Simulation summary

Si30C10O55H30 model of organosilicate glass (SiCOH) with a methyl-to-silicon ratio of 1:3, reaction Si-CH3 + H2O → Si-OH + CH4 of one molecule with one Si-CH3 bond, at one 1.83 Å bond picked for a low transition state, with the attacked Si bonded to 3 O and 1 C, and the leaving C to 3 H and 1 Si at angles of 110°, 111° and 112° to the bond; r²SCAN on r²SCAN+rVV10 geometries (remark: barely checked against measurements; the glass is a bond-switching model; probably about 0.2 eV too low, to judge by coupled cluster on molecules); ETS (vs. free gas + empty glass) 1.57 eV; barrier to reaction from the molecule's energetically most favourable state beside the bond 1.40 eV
Ru (0001), bare, reaction [C2H3O2]* + Ti(NMe2)4 → NMe2* + [C2H3O2]Ti(NMe2)3* (Ti(NMe2)4 = tetrakis(dimethylamido)titanium) at a full inhibitor layer of acetic acid (bound by AcOH → C2H3O2* + ½ H2; 7.6 per nm²), less one molecule per cell,, 1.57 nm² cell; rev-vdW-DF2//r²SCAN+rVV10 (remark: not checked against measurements); ΔE‡ relative to the separated reactants 2.04 eV; ETS − EIS, with the adsorbed state as initial state (IS) 2.52 eV
bare TiN(100), reaction Ru(PhEt)(Et-chd) → Ru(PhEt)* + Et-chd* (Ru(PhEt)(Et-chd) = (1-ethyl-1,4-cyclohexadiene)(ethylbenzene)ruthenium) at a full inhibitor layer of butylphosphonic acid (bound by BuPO3H2 → PC4H10O3* + ½ H2; 5.6 per nm²), less one molecule per cell,, 1.78 nm² cell; rev-vdW-DF2//r²SCAN+rVV10 (remark: not checked against measurements; a surface atom is drawn up, over an unknown barrier; from a constrained structure, not a true saddle; its electronic state is in doubt); ΔE‡ relative to the separated reactants 8.38 eV; ETS − EIS, with the adsorbed state as initial state (IS) 8.90 eV; ΔE‡ shift of the TS level by the inhibitor (inhibited − uninhibited, best site on each) 7.99 eV
amorphous Si3N4 with 4.3 NH2 and 4.3 NH per 100 Å² of surface, reaction [C2F3O2]* + HfCl4 → Cl* + [C2F3O2]HfCl3 at a full inhibitor layer of CF3COOH (bound by CF3COOH + NH2* → C2O2F3* + NH3; 3.4 per nm²), 1.16 nm² cell; optB88-vdW//r²SCAN+rVV10 (remark: not checked against measurements; its edge-sharing tetrahedra may be unusually reactive; one patch of a glass that a learned potential made; the slab has a lower form); ΔE‡ relative to the separated reactants 0.87 eV; ETS − EIS, with the adsorbed state as initial state (IS) 1.88 eV; ΔE, separated reactants → adsorbed products -0.14 eV; E(separated products) − E(separated reactants) 0.45 eV
amorphous HfO2 with 6.7 OH/nm², reaction O-H* + MoO2Cl2 → O-MoO2Cl* + HCl at a full inhibitor layer of butanethiol (bound by BuSH + OH* → C4H9S* + H2O; 3.3 per nm²), 1.19 nm² cell; HSE06-D3(BJ)//r²SCAN+rVV10 (remark: not checked against measurements; one patch of a glass that a learned potential made; the top may be a constrained point on the way into the layer); ΔE‡ relative to the separated reactants -0.36 eV; ΔE‡ shift of the TS level by the inhibitor (inhibited − uninhibited, best site on each) 0.79 eV
2×1-reconstructed clean Ge(001), reaction BH3(g) → BH2* + H* (dissociative adsorption; BH2 goes to the Sn atom and H to the Ge atom) at the two atoms of one dimer (bare Ge and bare Sn), 2.56 nm² cell; r²SCAN+rVV10 (remark: this method missed its lab check on barriers); ΔETS with reactants at infinite separation as reference -0.98 eV; reverse activation barrier Ea(rev) 0.24 eV
amorphous SiO2 with 4.1 OH/nm², reaction O-H* + Ru(cymene)(chd) → O-Ru(cymene)(chd·H)* (Ru(cymene)(chd) = (1,3-cyclohexadiene)(p-cymene)ruthenium) at a full inhibitor layer of (dimethylamino)trimethylsilane (bound by SiMe3(NMe2) + H* → SiC3H9* + C2H7N; 2.8 per nm²), 1.45 nm² cell; HSE06-D3(BJ)//r²SCAN+rVV10 (remark: not checked against measurements; a spectator ligand has slipped on or left its metal; one patch of a glass that a learned potential made; the slab has a lower form); ΔE‡ relative to the separated reactants 2.55 eV; ETS − EIS, with the adsorbed state as initial state (IS) 3.28 eV; ΔE‡ shift of the TS level by the inhibitor (inhibited − uninhibited, best site on each) 3.20 eV; ΔE, separated reactants → adsorbed products 1.51 eV
bare C54-phase TiSi2(001), reaction [C4H9S]* + Hf(NMe2)4 → NMe2* + [C4H9S]Hf(NMe2)3 (Hf(NMe2)4 = tetrakis(dimethylamido)hafnium) at a full inhibitor layer of butanethiol (bound by BuSH → C4H9S* + H*; 5.1 per nm²), 1.57 nm² cell; r²SCAN+rVV10 (remark: not checked against measurements; from a constrained structure, not a true saddle; the slab has a lower form); ΔE‡ relative to the separated reactants 3.85 eV; ETS − EIS, with the adsorbed state as initial state (IS) 4.44 eV
Mo (110), bare, reaction Mo(C6H6)2 → C12H11Mo* + H* (by C-H scission) at a full inhibitor layer of acetic acid (bound by AcOH → C2H3O* + O* + ½ H2; 3.9 per nm²), less one molecule per cell,, 1.54 nm² cell; r²SCAN+rVV10 (remark: not checked against measurements; a spectator ligand has slipped on or left its metal; a structure isn't fully relaxed; an unconfirmed saddle; the inhibitors move aside, over an unknown barrier); ΔE‡ relative to the separated reactants -1.06 eV; ΔE‡ shift of the TS level by the inhibitor (inhibited − uninhibited, best site on each) 2.29 eV
W (110), bare, reaction [C5H14NSi]* + Hf(OiPr)4 → OiPr* + [C5H14NSi]Hf(OiPr)3* (Hf(OiPr)4 = tetraisopropoxohafnium) at a full inhibitor layer of (dimethylamino)trimethylsilane (bound by SiMe3(NMe2) → SiC5H14N* + ½ H2; 2.0 per nm²), 1.48 nm² cell; optB88-vdW//r²SCAN+rVV10 (remark: not checked against measurements); ΔE‡ relative to the separated reactants 1.36 eV; ETS − EIS, with the adsorbed state as initial state (IS) 2.46 eV; ΔE, separated reactants → adsorbed products -0.09 eV
porous organosilicate glass (SiCOH) with two methyl groups to three Si (modelled as Si27C18O45H54), reaction Si-O + NH3 → Si-NH2 + H-O of one molecule with one Si-O bond, lowest found in a search over such bonds; r²SCAN on r²SCAN+rVV10 geometries (remark: barely checked against measurements; the glass is a bond-switching model; probably about 0.2 eV too low, to judge by coupled cluster on molecules); ETS (vs. free gas + empty glass) 1.09 eV
amorphous TiO2 with 4.1 OH/nm², reaction O-H* + Ti(NMe2)4 → O-Ti(NMe2)3* + HNMe2 (Ti(NMe2)4 = tetrakis(dimethylamido)titanium) at a full inhibitor layer of bis(dimethylamino)dimethylsilane (bound by SiMe2(NMe2)2 + H* → SiC4H12N* + C2H7N; 2.0 per nm²), less one molecule per cell,, 1.46 nm² cell; optB88-vdW//r²SCAN+rVV10 (remark: not checked against measurements; an unconfirmed saddle; one patch of a glass that a learned potential made); ΔE‡ relative to the separated reactants -1.07 eV; ETS − EIS, with the adsorbed state as initial state (IS) 0.65 eV
wurtzite CoO(0001) with 5.7 bridging OH per nm² (a model of cobalt's native oxide), reaction Hf(OiPr)4 → Hf(OiPr)3* + OiPr* (Hf(OiPr)4 = tetraisopropoxohafnium), 1.40 nm² cell; HSE06-D3(BJ)//r²SCAN+rVV10 (remark: r2SCAN+rVV10 missed its lab check on barriers; the saddle may be that of another motion); ΔE‡ relative to the separated reactants -1.73 eV
hydroxylated (-111) surface of monoclinic ZrO2, with 4.5 bridging OH groups per nm², reaction O-H* + HfCp2Me2 → O-Hf(C5H5)2Me* + CH4 (HfCp2Me2 = bis(cyclopentadienyl)dimethylhafnium), 1.33 nm² cell; HSE06-D3(BJ)//r²SCAN+rVV10 (remark: r2SCAN+rVV10 missed its lab check on barriers); ΔE‡ relative to the separated reactants -0.90 eV
a-SiOCN (11 at.% H, Si40O40N18C10H14 supercell), reaction Si-O + H2 → Si-H + H-O of one molecule with one Si-O bond, lowest found in a search over such bonds; PBE0-D3(BJ) on r²SCAN+rVV10 geometries (remark: barely checked against measurements; the glass is a bond-switching model; probably about 0.2 eV too low, to judge by coupled cluster on molecules); ETS (vs. free gas + empty glass) 1.63 eV
non-crystalline SiCN hydrogenated to 39 at.% H (cell formula Si36N22C28H54), reaction Si-N + HBr → Si-Br + H-N of one molecule with one Si-N bond, at one 1.76 Å bond picked for a low transition state, with the attacked Si bonded to 1 H, 1 N and 2 C, and the leaving N to 3 Si at angles of 112° and 128° to the bond; r²SCAN on r²SCAN+rVV10 geometries (remark: barely checked against measurements; the glass is a bond-switching model; probably about 0.2 eV too low, to judge by coupled cluster on molecules; a higher saddle may lie on the way); ETS (vs. free gas + empty glass) 0.52 eV
amorphous Ta2O5 with 4.7 OH/nm², reaction [C2H3O2]* + MoO2Cl2 → Cl* + [C2H3O2]MoO2Cl* at a full inhibitor layer of acetic acid (bound by AcOH + OH* → C2H3O2* + H2O; 3.9 per nm²), 1.27 nm² cell; optB88-vdW//r²SCAN+rVV10 (remark: not checked against measurements; a lower path may exist; one patch of a glass that a learned potential made; the reference layer relaxed to a lower form; the slab has a lower form; the top may be a constrained point on the way into the layer); ΔE‡ relative to the separated reactants -0.58 eV
amorphous Al2O3 with 7.2 OH per nm², reaction O-H* + AlMe2(OiPr) → O-AlMe2* + iPrOH (AlMe2(OiPr) = isopropoxodimethylaluminium) at a full inhibitor layer of (dimethylamino)trimethylsilane (bound by SiMe3(NMe2) + H* → SiC3H9* + C2H7N; 2.7 per nm²), less one molecule per cell,, 1.11 nm² cell; optB88-vdW//r²SCAN+rVV10 (remark: not checked against measurements; one patch of a glass that a learned potential made; the slab has a lower form); ΔE‡ relative to the separated reactants -2.50 eV; ETS − EIS, with the adsorbed state as initial state (IS) 0.02 eV; ΔE‡ shift of the TS level by the inhibitor (inhibited − uninhibited, best site on each) -0.10 eV; ΔE, separated reactants → adsorbed products -2.55 eV; E(separated products) − E(separated reactants) -1.64 eV
Cu (111), bare, reaction [C4H10O3P]* + Ru(tmm)(CO)3 → [C4H10O3P]Ru(tmm)(CO)2* + CO (Ru(tmm)(CO)3 = tricarbonyl(trimethylenemethane)ruthenium) at a full inhibitor layer of butylphosphonic acid (bound by BuPO3H2 → PC4H10O3* + ½ H2; 5.4 per nm²), 1.48 nm² cell; rev-vdW-DF2//r²SCAN+rVV10 (remark: not checked against measurements; from a constrained structure, not a true saddle); ΔE‡ relative to the separated reactants 5.46 eV; ETS − EIS, with the adsorbed state as initial state (IS) 5.77 eV
a-As2Se3, reaction As-Se + H2O → As-OH + H-Se of one molecule with one As-Se bond, at one 2.5 Å bond picked as typical, with the attacked As bonded to 3 Se, and the leaving Se to 2 As at an angle of 88° to the bond; rev-vdW-DF2 on r²SCAN+rVV10 geometries (remark: barely checked against measurements; a learned potential made the glass; probably about 0.2 eV too low, to judge by coupled cluster on molecules; the attacked bond doesn't fully break); ETS (vs. free gas + empty glass) 1.14 eV; barrier to reaction from the molecule's energetically most favourable state beside the bond 1.06 eV